Computed values

| formula | system | functional | remark | result |
|---|---|---|---|---|
| gaseous sulfur tetrafluoride (SF4) | S atom (bonded to 4 F), isolated molecule | all-electron r²SCAN ΔSCF on r²SCAN+rVV10 geometries | - | core-level S 2p3/2 binding-energy shift (relative to S bonded to 2 H in gaseous H2S) 6.80 eV |
| gaseous GeMe2(iPr) | name: isopropyldimethylgermanium | binary-encounter-Bethe (BEB) theory on Hartree-Fock orbitals with an ωB97M-V threshold | this method missed its lab check | peak total electron-impact ionization cross section 17.8 Å² |
| surface reaction HCOOH_ads → HCO_ads + OH_ads on Mo(110) with an O precoverage of 10.7 × 10¹⁴ atoms/cm² | 1.12 nm² cell | harmonic transition-state theory on rev-vdW-DF2 | this method missed its lab check on clean surfaces' barriers; the layer has a lower arrangement that the search missed; the barrier may be far too high, as the path may not begin at the reactant's lowest pose; counts from the reactant's rearranged layer; the top may be too high, as its layer is in a higher form than the reactant's; any barrier to entering the layer is left out | log10 of the reaction probability per collision from the gas (300 °C, if the layer doesn't block it) -0.1 |
| Co monomer at an A step (square microfacet) on Ru(0001) | - | transition-state theory on RPBE with PBEsol's prefactor | the same calculation in r2SCAN+rVV10 missed its lab check on barriers | rate per path of descending the step by a hop (25 °C) 2500 s⁻¹; rate per path of descending the step by a hop (100 °C) 170000 s⁻¹; rate per path of descending the step by a hop (250 °C) 2.2e+07 s⁻¹; rate per path of descending the step by a hop (400 °C) 3.2e+08 s⁻¹ |
| amorphous 1:1:2 indium-gallium-zinc oxide | Zn atom (bonded to 3 O; to 4 O without the defect; 2.51 Å from the defect) at an O vacancy holding one H (charge +1; as H on metal; the missing O was bonded to 1 Ga and 2 Zn; nearest metals Ga at 1.9 Å, Zn at 1.9 Å, Zn at 2.5 Å, Ga at 3.3 Å and Zn at 3.4 Å) | DFT (r2SCAN) | not checked against measurements; a learned potential made the glass; without the cell's charged background, about 0.2 eV higher per unit of positive charge; with the core hole its sign may differ | initial-state Zn 1s binding-energy shift (relative to its element's mean in the defect-free film) 1.44 eV; initial-state Zn 1s binding-energy shift (relative to the same atom without the defect) 1.40 eV |
| OH-terminated α-cristobalite SiO2(101) with 4.9 single Si-OH groups per nm² | band of the Si-O stretch of O bonded to Hf and Si (mixed with the Hf-O stretch of O bonded to Hf and Si; motion of the slab's own bonds; one mode per cell) at the reacting site after the step O-Hf(C5H5)(OH)2* + H2O → O-Hf(OH)3* + CpH (earlier: HfCp(NMe2)3 binds at O-H and loses NMe2 as HNMe2, then H2O replaces the grafted group's NMe2 with OH, releasing HNMe2 (twice)), 1.6 nm² cell | DFT (PBEsol) | not checked against measurements; the product may have lower forms | infrared intensity (per cell, field normal to the surface) 190 km/mol |
| partially F-exchanged GaN(10-10) (4.1 NH2 per nm² replaced by F), originally with one NH2 on each top Ga and one H on each top N | reaction NH2(surface) + HF(g) → F(surface) + NH3(g), 0.99 nm² cell | rev-vdW-DF2//r²SCAN+rVV10 | not checked against measurements | mean reaction energy (from zero up to this coverage) -0.80 eV; mean reaction energy (from 2.0 per nm² up to this coverage) -0.70 eV |
| water-induced In–P bond scission in aqueous In(OH)2(H2O)-PH2 (a molecular model of InP) | no further explicit waters, etchant at 1 mol/L, hydrolysis | PBE0-D3(BJ)/SMD//B3LYP-D4 | this method missed its lab check; the metal has fewer neighbors than in many solids, so may react far more easily than its film; the metal may hold too few waters; ωB97M-V's barriers on metals are below measured ones | Gibbs energy barrier at 25 °C (largest rise from the reactants or any minimum reached first) 91.9 kJ/mol; log10 of the Eyring rate per bond in s⁻¹ (25 °C, in pure water) -3.3 |